the gas-phase ligand exchange SiF4 + Zn(C2H5)2 → SiF3CH2CH3 + Zn(C2H5)F / PBE0-D3(BJ)//ωB97X-D3(BJ) (remark: not checked against measurements) / enthalpy of reaction at 298 K: 7.1 kJ/mol
gas-phase protolysis WH2Cp2 + CH3OH → WH2(CH3O)Cp + CpH / ωB97X-D3(BJ) / Δ‡S at 298 K and 1 bar (singlet PES, referenced to separated reactants): -170.0 J/(mol K) / ZPVE term in the enthalpy barrier for the singlet channel with respect to infinitely separated reactants: -6.4 kJ/mol
an isolated pair of neutral H and Si atoms, lowest electronic state found / scalar-relativistic r2SCAN / energy of the next electron configuration found above the lowest at 0.4 Å separation: 0.91 eV / energy of the next electron configuration found above the lowest at 0.45 Å separation: 0.59 eV / energy of the next electron configuration found above the lowest at 0.5 Å separation: 0.27 eV / energy of the next electron configuration found above the lowest at 0.6 Å separation: 0.23 eV / energy of the next electron configuration found above the lowest at 0.7 Å separation: 0.54 eV / energy of the next electron configuration found above the lowest at 0.8 Å separation: 0.74 eV
Rh(CH2CHCHCH2)Cp adsorbed on Rh(211) / rev-vdW-DF2 (remark: this method missed its lab check) / formation energy (against Rh(CH2CHCHCH2)Cp(g)): -3.84 eV / formation energy with Rh(s), CH4(g) and H2(g) as reference states: 7.05 eV
amorphous In-Ga oxide (In:Ga = 1:2), O atom (neighbours Ga at 1.96 Å (which has 5 O), In at 2.11 Å (6 O), In at 2.11 Å (6 O); 3.52 Å from the defect) at an O vacancy holding one H (charge -1; as H on metal; the missing O was bonded to 2 In and 1 Ga; nearest metals Ga at 1.5 Å, In at 2.0 Å, In at 2.4 Å, Ga at 3.0 Å and Ga at 3.4 Å) / HSE06 ΔSCF on r2SCAN geometries (remark: not checked against measurements; a learned potential made the glass; metals trap two of the electrons, and in HSE06 such forms are almost never as stable as charge +1; without the cell's charged background, about 0.2 eV higher per unit of positive charge) / O 1s XPS binding energy shift vs. the mean over O atoms in the defect-free film: -1.19 eV
amorphous InGaZnO4, 11 O atoms (those within 4 Å of the defect) at an O vacancy holding one H (charge +1; as H on metal; the missing O was bonded to 3 In and 1 Zn; nearest metals Zn at 1.9 Å, In at 2.0 Å, In at 2.4 Å, In at 2.4 Å and Ga at 3.5 Å) / r²SCAN (remark: not checked against measurements; a learned potential made the glass; without the cell's charged background, about 0.2 eV higher per unit of positive charge) / mean initial-state O 1s core-level shift (CLS) in binding energy vs. the same atoms without the defect: 0.22 eV
CH3CH(CH2)OH(a) → CH3C(CH2)OH(a) + H(a) on the Ni(111) facet / rev-vdW-DF2 / breaking C-H bond distance at the TS: 1.41 Å / magnitude of the TS imaginary frequency with the slab atoms held fixed: 686 cm^-1 / net Bader charge of the adsorbate at the transition state: -0.28 e / ΔZPE‡ (forward): -0.19 eV
the asymmetric 49.1° tilt grain boundary about [111], (0 1 -1)/(-4 5 -1) in fcc Ir / r2SCAN + Landauer transport (remark: this method missed its lab check; a form of nearly equal energy has another resistance) / area-normalized resistance: 0.578 fΩ m² / mean electron reflectivity seen from the (0 1 -1) grain: 53.2 % / mean electron reflectivity seen from the (-4 5 -1) grain: 54.4 % / area-normalized Landauer conductance: 0.9308 ×10¹⁵ S/m²
bare (110) face of tungsten, (cyclopentadienyl)tris(dimethylamido)hafnium adsorbed on a full inhibitor layer of trimethoxy(phenyl)silane (bound by SiPh(OMe)3 → SiC9H13O3* + ½ H2; 1.3 per nm²), less one molecule per cell,, supercell area of 1.48 nm² / r2SCAN+rVV10 (remark: not checked against measurements) / molecular E_ads, negative for exothermic adsorption: -1.80 eV
gas-phase dissociative electron attachment e⁻ + ZnMe(NCO) → ZnMe⁻ + NCO / CCSD(T)//ωB97X-D3(BJ) (remark: not checked against measurements) / reaction threshold energy from thermochemistry at 0 K: 3.92 eV
bare (0001) face of ruthenium, tricarbonyl(trimethylenemethane)ruthenium adsorbed on a full inhibitor layer of methanethiol (bound by MeSH → CH3S* + ½ H2; 6.3 per nm²), less one molecule per cell,, supercell area of 1.57 nm² / optB88-vdW//r2SCAN+rVV10 (remark: not checked against measurements) / molecular E_ads, negative for exothermic adsorption: -0.68 eV
amorphous HfO2 with 6.7 OH per nm², reaction Hf(NMe2)4 → HfC8H24N4(H)* (in which the surface's O-H bond parts, with what it took from the surface in brackets; Hf(NMe2)4 = tetrakis(dimethylamido)hafnium) at a full inhibitor layer of butylphosphonic acid (bound by BuPO3H2 + OH* → PC4H10O3* + H2O; 3.3 per nm²), less one molecule per cell,, 1.19 nm² cell, gas at 10 Pa / transition-state theory on rev-vdW-DF2//r2SCAN+rVV10 (remark: not checked against measurements; from a constrained structure, not a true saddle; one patch of a glass that a learned potential made; with estimated vibrations) / log10 of the forward rate constant from the adsorbed state (s⁻¹) at 250 °C: 7.6
reaction CuCl* + BH2* → Cu* + BH2Cl* on Cu(111) / harmonic transition-state theory on r2SCAN+rVV10//rev-vdW-DF2 (remark: the same calculation in rev-vdW-DF2 missed its lab check on barriers; the saddle is only one stage's, and another may be higher; DFT didn't follow the whole path) / log10 of the forward rate constant in s⁻¹ at 200 °C, per site at unit coverages: 10.3 / log10 of the forward rate constant in s⁻¹ at 300 °C, per site at unit coverages: 10.7 / log10 of the forward rate constant in s⁻¹ at 400 °C, per site at unit coverages: 10.9 / log10 of the backward rate constant in site⁻¹ s⁻¹ at 300 °C and unit coverages: 12.2
reaction Pt(CH3)2(cod)(g) + SiH3N(CH3)2(g) → PtSi(s) + CH3NCH2(g) + 5 C2H2(g) + 6 H2(g), cod: 1,5-cyclooctadiene / optB88-vdW//rev-vdW-DF2 (remark: this method missed its lab check, putting depositions too far uphill) / reaction energy without zero-point or thermal corrections: 12.40 eV / ΔrG at 200 °C, pi = 1 bar for every gas: 4.00 eV / ΔrG at 300 °C, pi = 1 bar for every gas: 2.56 eV / ΔrG at 400 °C, pi = 1 bar for every gas: 1.10 eV
amorphous In-Ga-Zn-O (In:Ga:Zn = 3:2:1), Zn atom (bonded to 5 O; 2.47 Å from the defect) at interstitial H (charge -1; as a hydroxyl; nearest metals Zn at 2.5 Å, Ga at 2.5 Å, In at 2.7 Å, In at 2.8 Å and Ga at 3.0 Å) / LAK on r2SCAN geometries (remark: such values missed their lab check; a learned potential made the glass; metals trap two of the electrons, and in HSE06 such forms are almost never as stable as charge +1) / ⁶⁷Zn NQCC (C_Q): -16.7 MHz
amorphous indium gallium oxide with an atomic In:Ga ratio of 3:1, In atom (neighbours O at 2.01, 2.05, 2.10 and 2.18 Å; nearest metal In at 3.25 Å; 2.27 Å from the defect) at an O vacancy (charge +1; the missing O was bonded to 4 In; nearest metals In at 2.2 Å, In at 2.3 Å, In at 2.3 Å, In at 2.4 Å and In at 3.6 Å) / r²SCAN (remark: not checked against measurements; a learned potential made the glass; it may ionize in a larger cell; this method's Ga and In couplings were 30 to 70% too small in two measured radicals; the isotropic part lacks core polarization; this form is never the stable one in HSE06) / isotropic hyperfine interaction with the indium-115 nucleus: 450 MHz / ¹¹⁵In hyperfine coupling tensor principal component (smallest in magnitude): 429 MHz / second-strongest principal hyperfine coupling to the indium-115 nucleus: 432 MHz / ¹¹⁵In A-tensor principal value (largest by absolute value): 488 MHz
V_O in TiN(111)/o-Hf0.5Zr0.5O2/TiN(111) with 5.6 excess O/nm², in o-Hf0.5Zr0.5O2, 8.9 Å from the electrode surface plane at interface 1, 2 Hf + 2 Zr site coordination, areal density 6.3×10¹³ cm⁻² / r²SCAN (remark: one site in one model; not checked against measurements) / E_form (EF = electrode Fermi level, μ referenced to molecular O2): 6.36 eV / reaction energy for O scavenging from this site by the electrode, interstitial incorporation in its interior (negative = exothermic): 7.49 eV / scavenging energy for moving this site's O into an existing N vacancy in the electrode (negative = favourable): 1.43 eV / energy change on moving this site's O atom to the closer interface (negative if energetically favorable): 1.74 eV
an As dangling bond (backed by two Ga and one In) with added F near the interface of Al2O3 on In0.5Ga0.5As(110), 1.0 Å into the In0.5Ga0.5As from interface 2, the lower (110) face of In0.5Ga0.5As against Al2O3 / r²SCAN (remark: one site in one model; one charge is only metastable; a lower structure may be missing; the passivant also bonds to other atoms; the passivant doesn't stay bonded at the defect; the defect moves or rebonds away from this site; the same calculation in HSE06 missed its lab check) / Fermi level position above the In0.5Ga0.5As VBM where the stable charge state changes between 0 and -2: -0.01 eV
the aqueous cleavage of the Si-O bond of SiH-O at a corner of the cage Si4O6, whose other corners bear H (a cluster model of hydrogen silsesquioxane) by HF, 3 further explicit waters, etchant at 1 mol/L, associative path / r2SCAN-D4/SMD//B3LYP-D4 (remark: this method missed its lab check) / ΔG(separated reactants → reactant complex) at 25 °C: 30.9 kJ/mol / Gibbs free energy of the first transition state (Si-F bond formation and H transfer) relative to the separated reactants at 25 °C: 35.1 kJ/mol / free energy ΔG of the reaction intermediate referenced to infinitely separated reactants (adduct, 25 °C): 19.0 kJ/mol / ΔG of the product complex vs. separated reactants (25 °C): -58.5 kJ/mol
Mo (Im-3m), cleavage on the (211) plane, cut between atomic planes 1.29 Å apart / PBEsol on rescaled r2SCAN geometries (remark: not checked against measurements) / relaxed cleavage energy (sum over both faces, 1×1 cell): 6.52 J/m^2 / rigid W_sep (both faces together, unrelaxed): 7.12 J/m^2 / rigid-block cohesive strength estimated at the separation of maximum traction in r2SCAN: 40.2 GPa
onefold-coordinated O atom bonded to a single Al near the interface of amorphous Al2O3 on monolayer WSe2, 1.0 Å into the amorphous Al2O3 from interface 2, Fermi level at the VBM of monolayer WSe2, against H2 molecules / HISS (remark: one site in one model; a nearby site is lower; a lower state of another sort isn't counted; the defect moves or rebonds away from this site; not checked against measurements) / E_form(q = -1) with respect to the H-passivated site: 2.68 eV
an O vacancy near the interface of amorphous HfO2 on amorphous InGa3Zn2O8, 1.0 Å into the amorphous HfO2 from interface 1, total charge 0, reaction: the O vacancy + H2 → 2 H on its cations / HISS (remark: one path at one site in one model; the H2 is bound to the site; an end point may not be fully relaxed; more than one step, with one saddle converged; the path dips below its end; not checked against measurements) / reverse barrier: 1.79 eV
gaseous AlH(NMe3)⁻, doublet, in loosely held pieces, anion of: hydrido(trimethylamine)aluminium / ωB97X-D3(BJ) (remark: more diffuse functions might bind the anion more; the ion is at best metastable) / Hirshfeld charge on Al: -0.64 e / Hirshfeld spin on Al: 0.90
Si substituting for Ta in amorphous Ta4N5, unweighted average over sites / r²SCAN (remark: not checked against measurements; a learned potential made the glass; sites were chosen for an easy hop of the host's atom) / vacancy-mediated migration barrier into an adjacent Ta vacancy: 0.58 eV
Al adatom on the Al-terminated (210) surface of CsCl-type NiAl, ideal bulk truncation, energetically most favorable termination / GGA-PBEsol (remark: the same calculation in r2SCAN missed its lab check on pure metals' adatoms) / Em (∥ [001]): 0.46 eV / Arrhenius activation energy for diffusion (formation + migration) in direction [001], stoichiometric material at 300 °C: 1.32 eV
SH⁻ + V(SH) fragmentation channel in DEA to gaseous V(SH)2 / B2GP-PLYP-D3(BJ)//ωB97X-D3(BJ) (remark: not checked against measurements) / reaction threshold energy from thermochemistry at 0 K: 1.34 eV
Fd-3m Si_(1−x)B_x with x = 1.56% (7.7×10²⁰ substitutional B atoms per cm³), non-SOC calculation, ordered array of neutral impurities, host at its undoped r2SCAN lattice constants / LAK on r2SCAN geometries (remark: not checked against measurements) / EV − EF: 0.252 eV / εc − εF: 1.376 eV
(0001) face of beta-Si3N4 bearing 6.0 NH2 and 6.0 NH species per square nanometre, surface N atom (bonded to 2 H and Si, and to Hf of the adsorbate; donating an H bond to N; level with the adsorbate-free surface's top heavy atom; one of 3 alike) beside the adsorbed product of the step N-H* + HfBr4 → N-HfBr3* + HBr, areal coverage of 0.67 per square nanometer / HSE06 ΔSCF on r2SCAN+rVV10 geometries (remark: its lab check passed, but had no case like this; the product may have lower forms) / N 1s XPS peak position on a binding-energy scale zeroed at the adsorbate-free surface's vacuum level and calibrated with one measured line: 402.24 eV / N 1s relative binding energy (substrate line set to zero): 1.80 eV
gaseous Al(CH3CH(CH2)CH3)3, 10 Pa in 100 Pa N2 / unimolecular rate theory on r2SCAN-D4//PBE0-D3(BJ) (remark: the same calculation in ωB97M-V missed its lab check on main-group rates) / log10 k_uni (k_uni in s⁻¹, summed over all one-step decomposition channels) at 100 °C: 0.9 / log10 k_uni (k_uni in s⁻¹, summed over all one-step decomposition channels) at 200 °C: 3.6 / log10 k_uni (k_uni in s⁻¹, summed over all one-step decomposition channels) at 300 °C: 5.4 / log10 k_uni (k_uni in s⁻¹, summed over all one-step decomposition channels) at 400 °C: 6.4 / T at which k_uni,tot = 0.01 s⁻¹ (one-step decomposition): 30 °C
bare Si(100), with buckled dimers (p(2×2)), In atom (bonded to 2 Si of the surface) of reacted InCl3 (split into In (on Si) and 3 × Cl (on Si)), coverage 0.85 per nm² / PBEsol ΔSCF on r2SCAN+rVV10 geometries (remark: not checked against measurements; other products may be lower; less sure, as electrons probably drifted into a level that the hole pulls down) / ΔBE(In 3d5/2) vs. gas-phase InCl3 (reference In bonded to 3 Cl): -3.49 eV
indium phosphide (F-43m), Cu interstitial at the (111) coherent twin boundary, rotational twin, q = +1, referenced to its lowest-energy bulk site on the polar fault's low-energy side / r2SCAN (VASP) (remark: not checked against measurements; uncertain by about 0.005 eV from the potential step across the fault) / E_site (3.9 Å from the fault midplane toward the cation face, neighbors: 4 P): 0.008 eV / E_site (4.5 Å from the fault midplane toward the cation face, neighbors: 3 P): 0.001 eV / site energy at 5.7 Å from the fault center toward the anion face, next to 3 P: 0.023 eV / site energy at 6.5 Å from the fault center toward the anion face, next to 4 P: 0.030 eV / E_site (8.1 Å from the fault midplane toward the cation face, neighbors: 3 P): 0.007 eV
gas-phase reaction [Zn(SH)2]2 → 2 Zn(SH)2 / CCSD(T)//PBE0-D3(BJ) (remark: not checked against measurements) / ΔH_diss at 298 K: 103.0 kJ/mol